DFT results

Formula; Symmetry; Case; Functional; Remark; Result
(110)-oriented MnRhNiGa surface; F-43m; 6.2 Å film; HSE06; doubtful: it includes the strain energy of another functional's geometry; surface energy 1.75 J/m2
Pd2P; P31m; neutral H at an interstitial site (H_i), 27-atom cell, P-rich; AM05; doubtful: it includes the strain energy of another functional's geometry; defect formation energy 0.72 eV
Ta2W2C3Si; C2/m; (010) surface, 7.7 Å film; LDA; -; density of states within about 0.2 eV of the Fermi level 0.478 states/eV per atom
Nb4ZnSnC2; P-6m2; -; r2SCAN; -; energy of formation -0.47 eV/atom
(11-20)-oriented CoPt2Cu2 surface; R3m; 6.7 Å film; HSE06; -; net moment 0.50 μB/atom
(101)-oriented Ti3FeIr2 surface; P4/mmm; 11.2 Å film; HSE06; -; calculated band gap 0.00 eV
(100)-oriented EuHBr surface; P4/nmm; 4.1 Å film; HSE06; -; electron affinity 2.37 eV
(010)-oriented InAl4PAs4 surface; Cm; 4.0 Å film; rMS-RPBEl; -; ionization energy 5.63 eV